Simulation summary

Compound & Space group & Theory & Result \\
\hline
Sr2YAg5S6 & C2/m & AMSET (on r²SCAN's bands) & electron mobility in the photodiode 32.3 cm²/Vs; mobility μp of holes in the photodiode material 8.4 cm²/Vs \\
Mg₂ZnAl₃ & R3̄m, No. 166 & r2SCAN & K0 69 GPa \\
Ta₇W₅ & P4/mmm, No. 123 & isotropic Eliashberg theory in r²SCAN & r2SCAN superconducting transition temperature from isotropic Eliashberg theory 1.7 K \\
HgCd₃O₄ & Pmn2₁, No. 31 & r2SCAN & K0 94 GPa \\
Zr₃Ga₃C & Fd3̄m, No. 227 & r2SCAN & net magnetization 0.0 μ_B/atom \\
Cr₂O(PO₄) & C2/c, No. 15 & r²SCAN+U & calculated lowest direct bandgap 1.16 eV \\
Sr₂InTaO₆ & I4/m, No. 87 & DD-r²SCANH with spin-orbit coupling & lowest direct band-to-band transition energy minus band gap in DD-r2SCANH 0.02 eV \\
LuTiTaO6 & P21/c & r2SCAN & κ_lat along the a axis at 300 K from the phonon Boltzmann equation in r2SCAN 4.28 W/m·K; r2SCAN lattice thermal conductivity κL in the b direction at 300 K from the phonon Boltzmann equation 2.96 W/m·K; lattice thermal conductivity κL in the c direction at 300 K from the phonon BTE with the r2SCAN functional 2.61 W/m·K; Λ at κ_cum/κL = 0.5 (r2SCAN phonon BTE, 300 K) 26.8 nm; Tr(κL)/3 of the isotopically pure material at 300 K (BTE, r2SCAN functional) 3.29 W/m·K; four-phonon contribution to the total scattering rate of heat-carrying phonons at 300 K (BTE, r2SCAN) 7.0 % \\
Co₃PdO₆ & P2/m, No. 10 & Meep, on r²SCAN with the gap of HSE06 & WGP extinction ratio at 365 nm 38.3 dB; transmittance of the wire-grid polariser at a wavelength of 365 nm 62 % \\
B2 LiMg & Pm-3m & Meep, on r²SCAN & WGP extinction ratio at 365 nm 18.7 dB; transmittance of the wire-grid polariser at a wavelength of 365 nm 71 % \\
BaCu₈Mg₂V₆O₂₆ & Pm, No. 6 & r²SCAN+U & density ρ 4.44 g/cm³; energy relative to competing phases 14 meV per atom \\
AgInGeSe4 & I-4 & G₀W₀@r²SCAN, with spin-orbit coupling where it matters, at 300 K & n-type DOS effective mass md* at the G₀W₀ level 0.16 m_e \\